Calculated properties

| crystal | space group | system | theory | remark | result |
|---|---|---|---|---|---|
| NiO6Ta2 | P4_2/mnm | Rh replacing Ni, 1 out of 4 | GGA-PBEsol | doubtful: two programs disagree under PBEsol | theoretical HOMO-LUMO gap 0.000 eV |
| Ba5O15Ta4 | P-3m1 | Si replacing O (site 3 of 3), 1 out of 15 | PBEsol0 | - | theoretical HOMO-LUMO gap 0.000 eV |
| CaV2O5 | Pmmn | Ce substituting for V, 1 in 8 | DSH | - | theoretical HOMO-LUMO gap 3.888 eV; cell spin magnetic moment 1 Bohr magnetons; maximum local spin moment 0.759 Bohr magnetons |
| ScAgTiS4 | Imma | Ga substituting for Ti, 1 in 4 | r²SCAN+D3(BJ)-ATM | - | theoretical HOMO-LUMO gap 0.000 eV |
| Al5As5InP | P3m1 | Sn replacing In, 1 out of 4 | r²SCANh | - | theoretical HOMO-LUMO gap 0.000 eV |
| Ga2In2N7Sc3 | R3m | As replacing N (site 6 of 7), doped with 14.3% arsenic | r²SCAN | - | theoretical HOMO-LUMO gap 0.000 eV |
| In7Ir3 | Im-3m | neutral vacancy on the Ir sublattice, 40-atom supercell | GGA-PBEsol | - | theoretical HOMO-LUMO gap 0.000 eV |
| RhSnS | P-1 | - | AK13 | - | theoretical HOMO-LUMO gap 0.138 eV |
| Mn2SiW | P4/mmm | neutral vacancy on the Si sublattice, 32-atom supercell | r²SCAN+rVV10 | doubtful: the moment doesn't fit the electron count, so bands are partly filled on this k-mesh | theoretical HOMO-LUMO gap 0.000 eV |
| Al6C3N2 | R-3m | - | r²SCAN+D3(BJ) | - | theoretical HOMO-LUMO gap 0.017 eV |
| AlGa6N3P4 | R3m | neutral vacancy on the P sublattice (site 1 of 4), 42-atom supercell | HSE | - | theoretical HOMO-LUMO gap 0.000 eV |
| IrO4Ta | C2/m | neutral Ir antisite on the Ta site, 48-atom supercell | DD-PBE0 | - | theoretical HOMO-LUMO gap 0.643 eV; cell spin magnetic moment 2 Bohr magnetons; maximum local spin moment 0.439 Bohr magnetons |
| BaCo2O8P2 | R-3 | - | HSE | - | theoretical HOMO-LUMO gap 3.909 eV; maximum local spin moment 2.730 Bohr magnetons |
| ordered InP0.25As0.75 | Pm | Si replacing P, 1 out of 4 | rev-vdW-DF2 | - | theoretical HOMO-LUMO gap 0.000 eV |
| half-Heusler GePtTi | F-43m | vanadium replacing Ge, doped with 25% vanadium | WC | doubtful: the moment doesn't fit the electron count, so bands are partly filled on this k-mesh | theoretical HOMO-LUMO gap 0.000 eV |
| CdPb2S4Sn | Pmm2 | neutral Sn antisite on the Cd site, 32-atom supercell | rev-vdW-DF2 | - | theoretical HOMO-LUMO gap 0.000 eV |
| Ni2GeO4 | Fd-3m | Au substituting for Ni, 1 in 8 | r²SCAN | doubtful: the moment doesn't fit the electron count, so bands are partly filled on this k-mesh | theoretical HOMO-LUMO gap 0.000 eV |
| Sn4S6SeTe | Cm | Sb substituting for Sn (next to 5 S and 1 Te), 1 in 8 | r²SCAN+rVV10 | - | theoretical HOMO-LUMO gap 0.000 eV |
| ordered InAs0.2Sb0.8 | Cm | neutral vacancy on the Sb sublattice (site 2 of 2), 30-atom supercell | MS-B86bl | - | theoretical HOMO-LUMO gap 0.000 eV |
| AlCoMn2 | F-43m | vanadium replacing Mn (next to 4 Co and 4 Mn), 1 out of 16 | r²SCAN+rVV10 | doubtful | theoretical HOMO-LUMO gap 0.000 eV |
| STeW | P-6m2 | neutral H in an interstitial position, 24-atom supercell | r²SCANh | - | theoretical HOMO-LUMO gap 0.000 eV |
| BrCl3W | C2/m | Se replacing Br, 1 out of 6 | HISS | - | theoretical HOMO-LUMO gap 1.218 eV; maximum local spin moment 0.780 Bohr magnetons |
| AsIn7P4Sb2 | Cm | Te replacing P (site 2 of 4), 1 out of 12 | optPBE-vdW | - | theoretical HOMO-LUMO gap 0.000 eV |
| Pt3S4Se4Sn | P3m1 | - | sX-LDA | - | theoretical HOMO-LUMO gap 0.098 eV |
| BS4SrY | P2_1/m | neutral S antisite on the B site, 28-atom supercell | PBE0 | - | theoretical HOMO-LUMO gap 1.904 eV; cell spin magnetic moment 1 Bohr magnetons; maximum local spin moment 0.231 Bohr magnetons |
| rocksalt InN | Fm-3m | - | rev-vdW-DF2 | - | theoretical HOMO-LUMO gap 0.000 eV |
| BiNa2O6Ta | R3 | Cd replacing Na (site 2 of 2), 1 out of 8 | HSE | - | theoretical HOMO-LUMO gap 0.000 eV |
| RbMnI3 | P63/mmc | Co substituting for Mn, 1 in 6 | HSE | - | theoretical HOMO-LUMO gap 2.890 eV; cell spin magnetic moment 2 Bohr magnetons; maximum local spin moment 4.527 Bohr magnetons |
| Cs2NaMnH6 | P-3m1 | neutral H vacancy, 30-atom cell | HSE | - | theoretical HOMO-LUMO gap 1.976 eV; cell spin magnetic moment 9 Bohr magnetons; maximum local spin moment 3.808 Bohr magnetons |
| Pb3SeSn3Te5 | P2/m | Al replacing Pb (next to 6 Te), 1 out of 6 | HSE | - | theoretical HOMO-LUMO gap 0.000 eV |
| AlGaNSb | Cc | neutral vacancy on the Sb sublattice, 40-atom supercell | GGA-PBEsol | - | theoretical HOMO-LUMO gap 0.000 eV |
| Sr4Te3 | R-3m | neutral vacancy on the Sr sublattice (6-fold site), 28-atom supercell | HSE | - | theoretical HOMO-LUMO gap 0.000 eV; maximum local spin moment 0.050 Bohr magnetons |